Relaxed structures from a DFT study of interstitial O near the interface of amorphous HfO2 on monolayer MoS2

They can include metastable forms and reference structures, such as a clean host or a free molecule. Learned potentials proposed many of the starting structures, and made any amorphous part.

A periodic cell (H8Hf46Mo16O97S32, charge -2), relaxed in HSE06+D3(BJ):
199
Lattice="12.6898 0 0 0 10.9897 0 0 0 19.6023" pbc="T T T"
S 4.288 1.06 1.542
S 7.474 1.073 1.548
S 5.876 3.819 1.533
S 12.239 3.819 1.545
S 1.127 6.578 1.545
S 10.649 6.583 1.545
S 2.704 9.307 1.546
S 12.237 9.314 1.536
S 1.119 1.056 1.553
S 10.649 1.064 1.582
S 2.696 3.809 1.554
S 9.076 3.826 1.552
S 4.274 6.57 1.557
S 7.472 6.565 1.557
S 5.878 9.302 1.565
S 9.053 9.333 1.591
Mo 2.71 0.147 3.09
Mo 12.236 0.135 3.106
Mo 5.879 0.154 3.083
Mo 9.044 0.167 3.113
Mo 1.125 2.895 3.097
Mo 4.296 2.897 3.078
Mo 7.468 2.91 3.072
Mo 10.655 2.922 3.096
Mo 2.704 5.645 3.087
Mo 5.881 5.646 3.075
Mo 9.056 5.658 3.086
Mo 12.24 5.657 3.078
Mo 1.12 8.4 3.083
Mo 4.29 8.399 3.099
Mo 7.457 8.389 3.102
Mo 10.66 8.411 3.093
S 1.128 1.059 4.629
S 4.296 1.068 4.619
S 7.445 1.09 4.626
S 10.646 1.09 4.632
S 2.722 3.816 4.62
S 5.882 3.817 4.605
S 9.051 3.831 4.619
S 12.243 3.845 4.617
S 1.131 6.564 4.623
S 4.297 6.555 4.614
S 7.464 6.556 4.619
S 10.647 6.567 4.614
S 2.706 9.308 4.631
S 5.875 9.316 4.638
S 9.051 9.296 4.617
S 12.243 9.302 4.627
H 9.007 10.134 6.647
H 11.277 7.463 6.939
H 8.977 3.39 7.084
O 2.522 2.013 7.194
O 12.119 2.574 7.336
O 12.155 7.534 7.321
O 12.001 10.679 7.263
O 9.222 10.785 7.321
Hf 10.803 1.176 7.492
H 6.323 5.469 7.472
O 1.66 4.761 7.566
O 6.718 6.346 7.589
O 3.699 6.655 7.628
O 5.38 3.918 7.798
O 4.368 9.828 7.804
O 8.93 2.855 7.89
O 1.961 9.79 7.943
Hf 3.139 0.516 8.301
O 5.212 1.133 8.28
Hf 1.112 2.855 8.315
Hf 3.649 4.77 8.272
O 11.04 5.019 8.267
Hf 0.03 9.278 8.402
Hf 0.132 5.828 8.468
O 7.58 9.047 8.454
Hf 3.312 8.254 8.62
Hf 6.636 2.634 8.678
Hf 6.009 10.27 8.874
O 1.348 7.505 8.966
O 7.553 0.718 9.242
O 1.146 1.133 9.312
Hf 7.226 7.128 9.267
O 10.517 0.748 9.397
O 9.127 6.464 9.363
O 10.746 8.892 9.358
Hf 9.143 10.114 9.373
Hf 9.637 4.419 9.54
O 3.013 3.258 9.562
O 7.513 4.429 9.581
O 5.331 8.146 9.587
O 0.633 4.29 9.833
O 3.778 5.574 10.151
O 3.262 0.127 10.293
O 12.212 6.579 10.32
O 0.551 9.671 10.339
O 11.161 3.218 10.461
O 6.022 2.587 10.557
O 3.075 8.238 10.728
Hf 10.246 7.368 10.845
O 8.491 8.598 10.788
O 5.907 10.617 10.812
O 8.639 2.683 10.977
O 6.543 6.283 11.089
Hf 0.981 7.852 11.118
Hf 1.248 0.499 11.202
Hf 10.408 1.615 11.29
O 10.296 5.36 11.299
Hf 4.645 7.002 11.325
O 8.981 10.985 11.301
Hf 7.202 1.133 11.439
Hf 2.97 4.057 11.437
Hf 12.244 4.692 11.526
Hf 6.914 4.224 11.58
O 1.532 5.588 11.881
Hf 4.141 10.301 11.912
O 11.72 8.267 12.005
O 2.025 2.247 12.055
O 12.113 0.757 12.178
O 4.924 4.33 12.273
O 5.248 8.662 12.435
O 2.193 10.285 12.504
Hf 8.351 9.368 12.721
O 9.39 7.467 12.872
O 4.727 0.773 13.001
O 12.584 3.532 13.048
O 8.291 4.778 13.048
O 1.487 7.953 13.015
O 7.027 2.545 13.052
O 3.829 6.617 13.194
O 7.278 10.984 13.196
O 9.954 1.869 13.271
O 2.765 4.152 13.642
O 10.01 9.886 13.598
O 12.213 6.233 13.804
Hf 11.199 8.075 13.883
Hf 1.775 6.168 14.03
Hf 1.386 2.644 14.052
Hf 11.227 0.481 14.188
O 6.105 6.038 14.204
O 7.25 8.363 14.176
Hf 8.721 3.186 14.327
Hf 5.176 7.874 14.315
Hf 6.059 1.087 14.431
Hf 4.654 4.627 14.423
Hf 8.159 6.439 14.376
Hf 1.675 9.471 14.406
O 1.719 0.593 14.63
O 12.29 9.683 14.551
O 3.694 9.255 14.741
O 4.853 2.65 15.072
O 10.077 6.75 15.208
O 12.489 1.885 15.259
O 10.419 3.694 15.425
O 0.855 4.728 15.38
O 1.385 7.606 15.376
O 8.002 4.701 15.539
O 3.431 5.864 15.513
O 7.613 2.023 15.599
Hf 11.588 5.362 15.642
O 10.122 0.891 15.746
O 5.89 10.575 15.707
O 2.293 2.707 16.026
O 9.273 9.236 16.231
O 5.415 8.08 16.302
O 7.834 7.089 16.382
O 5.366 4.653 16.556
O 1.777 9.779 16.57
Hf 1.306 0.798 16.654
Hf 7.165 9.168 16.756
Hf 3.978 9.65 16.789
Hf 11.337 2.359 16.949
O 11.834 7.031 16.938
Hf 4.258 2.528 17.028
O 3.365 0.668 17.235
O 12.051 0.291 17.273
Hf 1.343 4.074 17.286
Hf 7.237 5.278 17.314
Hf 9.845 7.593 17.336
O 11.955 4.31 17.377
Hf 3.885 6.018 17.468
Hf 1.1 7.873 17.525
Hf 10.1 10.661 17.494
Hf 7.729 1.857 17.595
O 3.278 7.97 17.685
O 8.02 10.839 17.782
O 0.61 2.31 17.937
O 1.811 5.953 17.921
O 5.787 1.748 17.954
O 3.343 4.01 18.044
O 9.816 1.747 18.13
O 9.255 5.755 18.083
O 5.537 9.813 18.168
O 7.694 3.686 18.307
H 5.692 10.741 18.4
O 5.728 6.27 18.498
O 7.9 8.199 18.472
O 10.505 9.022 18.501
H 9.707 5.063 18.565
H 6.015 7.125 18.837
O 0.798 8.714 19.121
H 8.08 8.802 19.198

A periodic cell (H8Hf46Mo16O97S32, charge +1, net moment 1 μB), relaxed in HSE06+D3(BJ):
199
Lattice="12.6898 0 0 0 10.9897 0 0 0 19.6023" pbc="T T T"
O 0.319 8.812 0.026
S 11.051 0.752 1.441
S 11.069 6.227 1.445
S 1.588 0.749 1.466
S 4.714 0.741 1.542
S 7.855 0.743 1.493
S 3.159 3.493 1.541
S 6.273 3.504 1.533
S 9.46 3.509 1.459
S 12.681 3.507 1.46
S 1.596 6.226 1.524
S 7.853 6.249 1.526
S 0.07 8.933 1.496
S 3.178 8.971 1.545
S 9.435 8.976 1.514
S 4.702 6.233 1.603
S 6.281 8.967 1.57
Mo 1.553 2.568 3.026
Mo 7.887 2.585 3.013
Mo 11.067 2.596 2.969
Mo 9.479 5.332 3.002
Mo 12.657 5.328 3.007
Mo 11.06 8.056 2.967
Mo 9.471 10.825 3
Mo 12.663 10.841 2.958
Mo 4.719 2.567 3.084
Mo 3.129 5.306 3.101
Mo 6.308 5.316 3.088
Mo 1.601 8.043 3.063
Mo 4.722 8.064 3.121
Mo 7.885 8.067 3.078
Mo 3.127 10.811 3.063
Mo 6.297 10.811 3.066
S 7.905 0.762 4.548
S 11.06 0.778 4.498
S 9.498 3.499 4.526
S 12.641 3.499 4.52
S 11.066 6.246 4.523
S 9.513 8.996 4.548
S 12.645 9.004 4.477
S 1.508 0.737 4.55
S 4.711 0.73 4.607
S 3.114 3.462 4.606
S 6.333 3.471 4.599
S 1.521 6.221 4.601
S 4.725 6.216 4.641
S 7.927 6.227 4.593
S 3.129 8.993 4.63
S 6.323 8.992 4.636
H 9.003 10.136 6.675
O 2.351 2.027 7.144
H 8.881 3.495 7.112
H 11.146 7.502 7.085
O 11.93 10.699 7.237
O 12.014 2.638 7.298
O 12.068 7.574 7.343
O 9.145 10.855 7.292
H 6.249 5.596 7.415
Hf 10.752 1.196 7.516
O 6.635 6.478 7.525
O 3.566 6.775 7.536
O 1.543 4.839 7.573
O 5.28 4.031 7.732
O 4.263 9.905 7.828
O 8.795 2.964 7.913
O 1.868 9.848 7.968
Hf 3.556 4.9 8.219
Hf 3.026 0.584 8.309
O 5.095 1.227 8.267
Hf 1.013 2.925 8.284
O 11 5.069 8.349
Hf 12.635 9.332 8.441
Hf 0.058 5.921 8.525
O 7.47 9.144 8.468
Hf 6.509 2.747 8.663
Hf 3.229 8.312 8.661
Hf 5.902 10.373 8.886
O 1.254 7.591 9.028
O 7.443 0.821 9.234
O 1.014 1.232 9.318
Hf 7.104 7.213 9.252
O 10.444 0.824 9.41
O 9.022 6.555 9.355
O 10.626 8.972 9.356
Hf 9.029 10.204 9.392
O 2.955 3.333 9.476
Hf 9.503 4.509 9.569
O 7.37 4.56 9.572
O 5.204 8.201 9.603
O 0.691 4.365 9.981
O 3.569 5.736 10.077
O 3.117 0.212 10.3
O 12.093 6.672 10.353
O 0.428 9.762 10.368
O 5.9 2.704 10.545
O 11.083 3.327 10.477
O 2.969 8.337 10.814
O 8.38 8.71 10.806
O 5.781 10.73 10.824
Hf 10.113 7.471 10.856
O 8.541 2.81 10.956
O 6.443 6.404 11.092
Hf 1.116 0.591 11.207
Hf 0.874 7.947 11.188
O 8.861 0.112 11.306
Hf 10.294 1.727 11.296
Hf 2.656 4.181 11.294
O 10.149 5.46 11.329
Hf 7.086 1.256 11.426
Hf 4.522 7.012 11.389
Hf 6.751 4.357 11.566
Hf 12.09 4.809 11.554
O 1.363 5.801 11.93
Hf 4.003 10.342 11.886
O 1.868 2.366 12.039
O 11.581 8.37 12.024
O 11.991 0.877 12.211
O 4.743 4.615 12.191
O 5.132 8.729 12.455
O 2.054 10.39 12.538
Hf 8.204 9.493 12.739
O 9.236 7.589 12.91
O 4.535 0.793 13.049
O 6.852 2.671 13.032
O 12.461 3.686 13.091
O 8.116 4.907 13.059
O 1.301 8.092 13.126
O 7.139 0.131 13.197
O 9.816 1.997 13.273
O 3.663 6.768 13.281
O 2.597 4.3 13.598
O 9.871 10.021 13.607
O 12.072 6.383 13.871
Hf 11.045 8.215 13.895
Hf 1.265 2.77 14.047
Hf 1.621 6.269 14.048
Hf 11.089 0.611 14.193
O 5.951 6.193 14.226
Hf 8.558 3.309 14.309
O 7.111 8.521 14.256
Hf 5.88 1.193 14.416
Hf 4.485 4.782 14.369
Hf 8.008 6.569 14.396
Hf 5.027 8.027 14.359
Hf 1.53 9.645 14.436
O 12.145 9.807 14.611
O 1.603 0.721 14.665
O 3.504 9.353 14.845
O 4.706 2.808 15.043
O 12.369 2.01 15.285
O 9.939 6.894 15.26
O 10.276 3.811 15.428
O 0.698 4.87 15.404
O 3.25 5.953 15.543
O 1.248 7.725 15.513
O 7.459 2.142 15.581
O 7.874 4.828 15.551
Hf 11.418 5.474 15.655
O 5.72 10.671 15.721
O 9.997 1.025 15.765
O 2.164 2.873 16.037
O 9.12 9.371 16.24
O 7.681 7.215 16.414
O 5.216 8.168 16.383
O 5.222 4.786 16.576
Hf 1.167 0.973 16.682
Hf 7.017 9.29 16.742
O 1.567 9.924 16.708
Hf 3.835 9.813 16.855
Hf 11.193 2.496 16.963
Hf 4.131 2.735 17.011
O 11.722 7.185 17.001
O 3.233 0.828 17.238
O 11.921 0.449 17.334
Hf 1.203 4.237 17.289
Hf 7.104 5.39 17.321
Hf 9.691 7.733 17.335
O 11.801 4.453 17.403
Hf 0.922 7.998 17.414
Hf 3.765 6.205 17.456
Hf 9.956 10.808 17.484
Hf 7.584 1.987 17.568
O 3.053 8.159 17.805
O 7.869 10.969 17.78
O 5.641 1.916 17.944
O 1.622 6.169 17.894
O 0.489 2.476 17.958
O 9.672 1.87 18.149
O 3.19 4.229 18.058
O 9.139 5.89 18.094
O 5.407 9.934 18.222
O 7.586 3.806 18.325
H 5.585 10.863 18.435
H 9.632 5.17 18.487
O 5.612 6.422 18.51
O 7.802 8.346 18.485
O 10.437 9.165 18.477
H 5.921 7.295 18.785
H 7.966 9.002 19.164

A periodic cell (H8Hf46Mo16O96S32), relaxed in r2SCAN+rVV10:
198
Lattice="12.6898 0 0 0 10.9897 0 0 0 19.6023" pbc="T T T"
S 1.283 1.107 1.521
S 4.436 1.106 1.525
S 7.607 1.113 1.497
S 10.8 1.108 1.523
S 2.857 3.847 1.541
S 6.014 3.857 1.504
S 9.219 3.856 1.497
S 12.397 3.853 1.504
S 1.288 6.609 1.511
S 4.423 6.609 1.541
S 7.61 6.595 1.511
S 10.799 6.605 1.481
S 6.027 9.342 1.538
S 2.874 9.361 1.523
S 9.197 9.366 1.528
S 12.405 9.354 1.491
Mo 7.618 2.948 3.046
Mo 9.206 5.692 3.047
Mo 10.808 8.435 3.036
Mo 2.858 0.193 3.092
Mo 6.029 0.192 3.076
Mo 9.194 0.204 3.069
Mo 12.388 0.184 3.069
Mo 1.274 2.935 3.091
Mo 4.45 2.937 3.087
Mo 10.803 2.956 3.064
Mo 2.859 5.685 3.088
Mo 6.033 5.684 3.068
Mo 12.386 5.693 3.052
Mo 1.285 8.435 3.069
Mo 4.447 8.436 3.095
Mo 7.612 8.425 3.075
S 1.256 1.095 4.638
S 4.45 1.105 4.646
S 7.609 1.127 4.622
S 10.782 1.122 4.619
S 6.049 3.856 4.621
S 9.204 3.869 4.609
S 12.379 3.883 4.619
S 1.273 6.604 4.631
S 4.458 6.595 4.636
S 7.628 6.594 4.619
S 10.788 6.607 4.594
S 2.857 9.344 4.648
S 6.04 9.35 4.65
S 9.215 9.333 4.593
S 12.385 9.337 4.603
S 2.871 3.857 4.65
H 8.985 10.119 6.658
H 11.292 7.422 6.952
H 8.989 3.389 7.101
O 2.463 1.975 7.158
O 12.094 2.569 7.311
O 12.171 7.499 7.345
O 11.971 10.662 7.263
O 9.188 10.789 7.322
H 6.304 5.454 7.415
Hf 10.774 1.169 7.5
O 1.618 4.752 7.576
O 6.654 6.35 7.561
O 3.652 6.672 7.555
O 5.359 3.904 7.742
O 4.341 9.801 7.813
O 8.929 2.844 7.906
O 1.939 9.764 7.963
Hf 3.633 4.784 8.196
Hf 3.116 0.498 8.293
O 5.178 1.117 8.267
Hf 1.085 2.835 8.288
O 11.083 4.969 8.339
O 7.554 9.029 8.447
Hf 0.008 9.271 8.409
Hf 0.14 5.834 8.511
Hf 6.597 2.623 8.653
Hf 3.304 8.218 8.655
Hf 5.984 10.252 8.871
O 1.342 7.492 9.033
O 7.525 0.714 9.24
Hf 7.187 7.108 9.246
O 1.09 1.126 9.303
O 9.107 6.444 9.337
O 10.5 0.739 9.41
O 10.709 8.871 9.357
Hf 9.113 10.103 9.377
O 3.053 3.212 9.479
O 7.463 4.436 9.555
Hf 9.594 4.398 9.556
O 5.29 8.111 9.604
O 0.774 4.255 9.973
O 3.657 5.626 10.064
O 3.204 0.113 10.286
O 12.173 6.564 10.352
O 0.495 9.668 10.352
O 5.977 2.583 10.536
O 11.174 3.214 10.47
Hf 10.19 7.361 10.842
O 3.059 8.245 10.815
O 8.444 8.59 10.793
O 5.86 10.617 10.814
O 8.622 2.698 10.964
O 6.539 6.287 11.088
Hf 1.195 0.49 11.186
Hf 0.943 7.859 11.158
Hf 10.378 1.611 11.289
Hf 2.764 4.062 11.28
O 10.229 5.347 11.321
O 8.944 10.978 11.308
Hf 7.17 1.133 11.419
Hf 4.613 6.897 11.366
Hf 6.844 4.234 11.548
Hf 12.176 4.699 11.551
O 1.461 5.669 11.908
Hf 4.083 10.201 11.858
O 1.941 2.253 12.028
O 11.653 8.274 12.02
O 12.075 0.756 12.207
O 4.832 4.482 12.174
O 5.251 8.61 12.446
O 2.127 10.267 12.509
Hf 8.27 9.359 12.727
O 9.308 7.452 12.893
O 6.915 2.541 13.03
O 8.212 4.768 13.038
O 4.589 0.638 13.06
O 12.515 3.558 13.096
O 1.394 7.962 13.093
O 7.214 0 13.19
O 3.745 6.649 13.245
O 9.883 1.843 13.278
O 2.698 4.16 13.585
O 9.941 9.882 13.602
O 12.16 6.239 13.81
Hf 11.117 8.072 13.89
Hf 1.34 2.645 14.038
Hf 1.728 6.117 13.989
Hf 11.165 0.467 14.185
O 6.038 6.055 14.192
Hf 8.617 3.156 14.299
Hf 5.11 7.889 14.348
O 7.203 8.391 14.277
Hf 5.951 1.035 14.417
Hf 4.587 4.63 14.363
Hf 8.09 6.422 14.379
Hf 1.617 9.531 14.389
O 1.695 0.596 14.637
O 12.232 9.658 14.608
O 3.578 9.206 14.826
O 4.788 2.659 15.028
O 10.022 6.71 15.231
O 12.449 1.865 15.28
O 10.342 3.632 15.415
O 0.803 4.721 15.361
O 1.359 7.573 15.441
O 7.937 4.672 15.528
O 3.353 5.827 15.515
O 7.546 1.971 15.58
Hf 11.501 5.284 15.588
O 5.795 10.491 15.691
O 10.091 0.843 15.774
O 2.254 2.731 16.019
O 9.246 9.197 16.224
O 7.778 7.054 16.401
O 5.297 7.988 16.375
O 5.316 4.639 16.544
Hf 1.251 0.836 16.667
Hf 7.121 9.112 16.724
O 1.631 9.781 16.674
Hf 3.926 9.674 16.836
O 11.834 7.003 16.914
Hf 11.276 2.346 16.972
Hf 4.222 2.593 16.999
O 3.318 0.677 17.212
O 12.023 0.303 17.343
Hf 1.296 4.096 17.268
Hf 7.196 5.231 17.317
Hf 9.809 7.554 17.317
Hf 1.012 7.831 17.282
O 11.894 4.311 17.357
Hf 3.868 6.073 17.441
Hf 10.066 10.631 17.489
Hf 7.675 1.813 17.575
O 1.712 6.031 17.85
O 3.122 8.027 17.775
O 7.974 10.789 17.761
O 5.722 1.738 17.906
O 0.58 2.341 17.95
O 3.288 4.093 18.029
O 9.241 5.702 18.045
O 9.76 1.715 18.143
O 5.509 9.759 18.178
O 7.659 3.639 18.308
O 10.659 8.966 18.42
H 9.689 5.013 18.546
O 5.703 6.246 18.5
O 7.94 8.191 18.462
H 5.691 10.675 18.451
H 5.995 7.1 18.853
H 8.08 8.818 19.182
